r²SCAN gives Mg on Ta's site in Ta3N5 (Cmcm) (on the 8f site with 6 N neighbours at a mean 2.09 Å) (remark: this charge state isn't settled) a magnesium Bader net charge at a total defect charge of +1 of 1.73 e, a magnesium Bader net charge at a total defect charge of 0 of 1.73 e and a magnesium Bader net charge at a total defect charge of -3 of 1.73 e. r2SCAN+rVV10 gives a top Mg atom (originally bonded to 5 Cl) carrying 1 OiPr (the surface has 1 Cl fewer) on MgCl2(10-14) (1.56 nm² cell) a q_Bader(Mg) of 1.74 e, a total Bader charge on the ligands of -0.89 e, a displacement of the Mg atom away from the surface of -0.08 Å, a shortest bond length between the Mg atom and the surface of 2.38 Å and a number of bonds still linking the Mg atom to the surface of 4. r2SCAN+rVV10 predicts that a top Mg atom (originally bonded to 5 F) on MgF2(110) (1.58 nm² cell) has a q_Bader(Mg) of 1.80 e and a shortest bond length between the Mg atom and the surface of 1.91 Å. r²SCAN gives an interstitial Mg atom in HfZrO4 (P-1, No. 2) (an ordered alloy) a magnesium Bader net charge at a total defect charge of +2 of 1.72 e and a magnesium Bader net charge at a total defect charge of +1 of 1.72 e. r²SCAN gives an interstitial Mg atom in w-AlN a magnesium Bader net charge at a total defect charge of +2 of 1.67 e and a magnesium Bader net charge at a total defect charge of 0 of 1.66 e. r²SCAN predicts that an interstitial Mg atom in fluorite CaF2 (remark: the guest may have taken a host atom's site) has a magnesium Bader net charge at a total defect charge of 0 of 0.68 e. r2SCAN+rVV10 gives a top Mg atom (originally bonded to 5 O) carrying 2 Cl and 1 PMe3 (the surface has 2 H on its O atoms) on clean MgO(100) slab (1.41 nm² cell) (remark: a state may be metastable) a q_Bader(Mg) of 1.74 e, a total Bader charge on the ligands of -1.70 e, a displacement of the Mg atom away from the surface of 1.13 Å, a shortest bond length between the Mg atom and the surface of 2.00 Å and a number of bonds still linking the Mg atom to the surface of 2. r2SCAN+rVV10 predicts that a neutral Mg atom on Ga's site in clean GaN(11-20) (1.14 nm² cell) has a Bader charge of the Mg atom (in the top atomic layer) of 1.70 e, a Bader charge of the Mg atom (in the second atomic layer) of 1.70 e, a Bader charge of the Mg atom (in the third atomic layer) of 1.69 e, a Bader charge of the Mg atom (in the fourth atomic layer) of 1.69 e and a Bader charge of the Mg atom (in the fifth atomic layer) of 1.69 e. r²SCAN predicts that an interstitial Mg atom in tetragonal perovskite BaTiO3 (remark: the perfect host is probably unstable at 0 K) has a magnesium Bader net charge at a total defect charge of +2 of 1.71 e.